First-principles data

Calculations on the reaction [C6H4N3]* + Mo(CO)6 → [C6H4N3]Mo(CO)5* + CO at a full inhibitor layer of benzotriazole (bound by benzotriazole + OH* → C6H4N3* + H2O; 2.1 per nm²) on amorphous SiO2 with 4.1×10¹⁴ OH/cm² (simulation cell cross-section 1.45 nm²) with HSE06-D3(BJ)//r²SCAN+rVV10 (remark: not checked against measurements; one patch of a glass that a learned potential made; the slab has a lower form) yield a reaction energy (from the separated reactants to the adsorbed products) of -0.13 eV and a reaction energy (from the separated reactants to the separated products) of 0.07 eV.